* the gas-phase dissociative electron attachment e⁻ + NiMe → Ni⁻ + CH3: CCSD(T)//ωB97X-D3(BJ) (remark: not checked against measurements) thermochemical threshold energy at 0 K 1.42 eV
* the gas-phase dissociative ionization e⁻ + GaF3(py) → GaF2(py) + F⁺ + 2 e⁻, py: pyridine: r2SCAN-D4//ωB97X-D3(BJ) (remark: not checked against measurements) thermochemical threshold energy at 0 K 23.09 eV
* reaction GeH2F(g) + e⁻ → GeHF(g) + H⁻(g): CCSD(T)//ωB97X-D3(BJ) (remark: not checked against measurements) thermochemical threshold energy at 0 K 1.12 eV
* gas-phase dissociative electron attachment e⁻ + Me2NNH2 → (CH3)2NNH⁻ + H, parent molecule: 1,1-dimethylhydrazine: PBE0-D3(BJ)//ωB97X-D3(BJ) (remark: not checked against measurements) thermochemical threshold energy at 0 K 3.42 eV
* gas-phase EI fragmentation pathway SbBr2(NH2) + e⁻ → SbBr(NH2) + Br⁺ + 2e⁻: ωB97M-V//ωB97X-D3(BJ) (remark: not checked against measurements) thermochemical threshold energy at 0 K 14.50 eV
* the gas-phase ion-pair formation e⁻ + CrMe → Cr⁺ + CH3⁻ + e⁻: B2GP-PLYP-D3(BJ)//ωB97X-D3(BJ) (remark: not checked against measurements) thermochemical threshold energy at 0 K 8.70 eV
* dissociative electron capture by gaseous WF4(NH2) to form the WF4⁻ anion and neutral NH2: r2SCAN-D4//ωB97X-D3(BJ) (remark: not checked against measurements) thermochemical threshold energy at 0 K 1.76 eV
* the gas-phase dissociative ionization e⁻ + HfClBr3 → HfBr3 + Cl⁺ + 2 e⁻: ωB97M-V//ωB97X-D3(BJ) (remark: not checked against measurements) thermochemical threshold energy at 0 K 18.19 eV
* gas-phase dissociative electron attachment e⁻ + AlMe(OH)2 → Al(OH)2 + CH3⁻: B2GP-PLYP-D3(BJ)//ωB97X-D3(BJ) (remark: not checked against measurements) thermochemical threshold energy at 0 K 3.57 eV
* gas-phase dissociative electron attachment e⁻ + ScCp2 → ScCp + Cp⁻: r2SCAN-D4//ωB97X-D3(BJ) (remark: not checked against measurements) thermochemical threshold energy at 0 K 2.65 eV
* gas-phase dissociative ionization e⁻ + styrene → C8H7 (SMILES [CH]=Cc1ccccc1) + H⁺ + 2 e⁻: B2GP-PLYP-D3(BJ)//ωB97X-D3(BJ) (remark: this method's mean absolute error is over its lab check's limit) thermochemical threshold energy at 0 K 18.29 eV
* ionizing electron collision that splits a free NH molecule to give H + N⁺ + 2e: CCSD(T)//ωB97X-D3(BJ) (remark: not checked against measurements) thermochemical threshold energy at 0 K 17.83 eV
* dissociative ionization of gaseous As(OH)2 to As(OH)⁺ + OH + 2e⁻ by electron impact: PBE0-D3(BJ)//ωB97X-D3(BJ) (remark: not checked against measurements) thermochemical threshold energy at 0 K 11.94 eV
* gas-phase dissociative electron attachment e⁻ + AlH(NMe2)2 → AlH(NMe2)⁻ + NMe2: PBE0-D3(BJ)//ωB97X-D3(BJ) (remark: not checked against measurements) thermochemical threshold energy at 0 K 2.70 eV
* the gas-phase ion-pair formation e⁻ + GaMe(OEt) → Ga(OEt)⁺ + CH3⁻ + e⁻: B2GP-PLYP-D3(BJ)//ωB97X-D3(BJ) (remark: not checked against measurements) thermochemical threshold energy at 0 K 9.87 eV
* the gas-phase dissociative ionization e⁻ + RuBr3 → RuBr2 + Br⁺ + 2 e⁻: r2SCAN-D4//ωB97X-D3(BJ) (remark: not checked against measurements) thermochemical threshold energy at 0 K 14.20 eV